Simulation summary

At the OFR2 level, BaTiRuO$_{6}$ (P$\bar{3}$1m) (P = 4.5 GPa) shows a density of electronic states g(E) within roughly 0.4 eV on either side of the Fermi level of 0.720 states/eV per atom.
At the PBEsol level, WVSi$_{4}$C$_{6}$ (P3m1) shows a density of electronic states g(E) within roughly 0.4 eV on either side of the Fermi level of 0.344 states/eV per atom.
At the r2SCAN level, Cd$_{2}$SnHg$_{3}$Te$_{6}$ (Cm) (P = 6 GPa) shows a density of electronic states g(E) within roughly 0.4 eV on either side of the Fermi level of 0.277 states/eV per atom.
At the r2SCAN+D3(BJ) level, TaIr3 (R-3m) shows a density of electronic states g(E) within roughly 0.4 eV on either side of the Fermi level of 0.358 states/eV per atom and a relative energy E$_{rel}$ (reference: Pm$\bar{3}$m structure) of 7.37 meV per atom.
According to MS2, AgSbH6 (I4/mmm) has a density of electronic states g(E) within roughly 0.4 eV on either side of the Fermi level of 0.123 states/eV per atom.
According to rev-vdW-DF2, MoReS2Te2 (Imm2) (-1.6% biaxial strain in the (001) plane) has a density of electronic states g(E) within roughly 0.4 eV on either side of the Fermi level of 0.394 states/eV per atom.
According to PBEsol, Mg$_{2}$AgO$_{6}$I (R3) (62% unlike-species pairs, R3 ordering) has a density of electronic states g(E) within roughly 0.4 eV on either side of the Fermi level of 0.220 states/eV per atom and a relative energy taking the R3 atomic ordering with 100% unlike-species pairs as zero of 81.61 meV per atom.
At the r2SCAN level, AlCrRh$_{4}$Ga$_{2}$ (P4/mmm) (P = 9 GPa) shows a density of electronic states g(E) within roughly 0.4 eV on either side of the Fermi level of 0.440 states/eV per atom and a largest on-site spin moment of 3.028 μ_B.
At the r2SCAN level, Hf9Ta2NbO3 (P-3m1) (-1.5% uniaxial strain along [0001]) shows a density of electronic states g(E) within roughly 0.4 eV on either side of the Fermi level of 0.544 states/eV per atom, an E$_{strain}$ of 3.691 meV per atom and an applied uniaxial stress (σ > 0 for tension) of -4.409 GPa.
At the r2SCAN+rVV10 level, NTe (Cmcm) (input structure in space group P21/c) shows a density of electronic states g(E) within roughly 0.4 eV on either side of the Fermi level of 0.206 states/eV per atom and a relative energy E$_{rel}$ (reference: Cmcm structure) of -1.54 meV per atom.
At the r2SCAN-L level, WMo2O8 (P-3m1) (+3% biaxial strain in the (001) plane) shows a density of electronic states g(E) within roughly 0.4 eV on either side of the Fermi level of 0.326 states/eV per atom.
According to MS-B86bl, Ir$_{8}$Ni$_{3}$ (C2/m) (uniaxial strain ∥ [001]: +1.5%) has a density of electronic states g(E) within roughly 0.4 eV on either side of the Fermi level of 1.175 states/eV per atom.